DFT results

With B2GP-PLYP-D3(BJ)//ωB97X-D3(BJ), we obtain for the gas-phase dissociative electron attachment e⁻ + HfCp2Br2 → HfCpBr2⁻ + Cp (remark: not checked against measurements; a ground state's spin is unsure) a thermochemical threshold energy at 0 K of 3.35 eV.
Calculations on a Ga atom (bonded to 4 O; 3.05 Å from the defect) at an O vacancy holding one H (charge -1; as H on metal; the missing O was bonded to 3 In and 1 Ga; nearest metals Ga at 2.0 Å, Ga at 2.2 Å, In at 2.3 Å, In at 2.3 Å and In at 2.9 Å) in amorphous InGaZnO₄ (a-InGaZnO₄) with HSE06 on r²SCAN geometries (remark: such values missed their lab check; a learned potential made the glass; metals trap two of the electrons, and in HSE06 such forms are almost never as stable as charge +1; includes a lasting rearrangement of the glass; the sign means little, as η is near 1) yield a quadrupole coupling C_Q of ⁷¹Ga of -12.1 MHz.
Calculations on a free-standing (211) film of 5 cation layers cut from antipolar orthorhombic (Pbca) ZrO2 (indexed on a 10.1 × 5.3 × 5.1 Å cell, bare) with r²SCAN+rVV10 (remark: not checked against measurements; the k-mesh can miss a band edge) yield an ionisation energy (mean of both faces) of 7.06 eV, an electron affinity (mean of both faces) of 3.06 eV and a calculated band gap (counting any surface states) of 4.00 eV.
With rev-vdW-DF2, we obtain for the band of the antisymmetric N-H stretch of weakly hydrogen-bonded NH2 bonded to Si (one mode per cell) at the reacting site after the step N-H* + HfCp(NMe2)3 → N-Hf(C5H5)(NMe2)2* + HNMe2 on (0001) surface of β-Si₃N₄ bearing 6.0 NH₂ and 6.0 NH per square nanometer (simulation cell of 1.5 nm²) (remark: such values missed their lab check in r2SCAN+rVV10; the product may have lower forms) a harmonic wavenumber of 3490 cm-1.
Calculations on an adatom of Ni on free-standing monolayer 1T-PtSe2 with HSE06 (remark: such sites, shapes and spins missed their lab check) yield a height of the Ni atom above the sheet's outer atomic plane (charge +1) of 1.28 Å, a Bader charge of the Ni atom (charge +1) of 0.54 e, a distance from the Ni atom to its nearest neighbour, Se (charge 0) of 2.29 Å, a height of the Ni atom above the sheet's outer atomic plane (charge 0) of 0.95 Å, a Bader charge of the Ni atom (charge 0) of 0.46 e and a net spin moment (charge -1) of 1 μB.
Calculations on the reaction CH3CH* → CH3C* + H* on Si-terminated PtSi(011) (axes b < a < c) with harmonic transition-state theory on optB88-vdW//rev-vdW-DF2 (remark: the same calculation in rev-vdW-DF2 missed its lab check on barriers; the surface itself rearranges) yield a log10 of the backward rate constant in s⁻¹ (300 °C, per site at unit coverages) of 2.1.
With ωB97X-D3(BJ), we obtain for gaseous YH(OMe)2⁺ (doublet, rearranged, cation of: hydridodimethoxoyttrium) a Hirshfeld charge on the Y atom of 0.86 e and a Hirshfeld spin population on the Y atom of 0.96.
Calculations on the etch step (*Si)2(*SiH)Si(OH) + HF(g) → (*Si)2SiF(OH) + *SiH2 (HF breaking the Si-Si dimer bond) on Si(100)-(2×1) surface with every surface dimer terminated by one H per atom (cell area 1.18 nm²) with RPBE//r²SCAN+rVV10 (remark: r2SCAN+rVV10 missed its lab check on barriers) yield an activation barrier (from the adsorbed state) of 1.58 eV, a transition-state energy (relative to the separated reactants) of 1.39 eV and a reverse barrier of 2.32 eV.